Simulation summary

- γ-TiAl (P4/mmm), on the lattice of TiGa: DFT-PBEsol lowest optical-branch frequency at the BZ center (negative for an imaginary mode) 295.6 cm^-1
- half-Heusler MgNiBi (F-43m, cubic), external pressure of 3 GPa: DFT-r2SCAN lowest optical-branch frequency at the BZ center (negative for an imaginary mode) 166.5 cm^-1
- FeAuNi2 (Pmma, orthorhombic): EAM (force field) lowest optical-branch frequency at the BZ center (negative for an imaginary mode) 71.66 cm^-1
- ordered Hg0.5Zn0.5S (P3m1, trigonal): Stillinger-Weber (force field) lowest optical-branch frequency at the BZ center (negative for an imaginary mode) 74.44 cm^-1
- Cr2CoPb (Fm-3m, cubic): SevenNet-l3i5 (machine-learned potential) lowest optical-branch frequency at the BZ center (negative for an imaginary mode) 34.05 cm^-1
- ordered Mg0.5Zn0.5O (R-3m, rhombohedral), under biaxial strain of +2.4% in the (0001) plane, other dimensions fixed: MACE-MPA-0 (machine-learned potential) lowest optical-branch frequency at the BZ center (negative for an imaginary mode) 133.9 cm^-1
- SiF4, sheet: DFT-PBE (remark: doubtful) lowest optical-branch frequency at the BZ center (negative for an imaginary mode) 131.1 cm^-1
- ScTaN2F2 (P-4m2, tetragonal): SevenNet-0 (machine-learned potential) lowest optical-branch frequency at the BZ center (negative for an imaginary mode) -65.46 cm^-1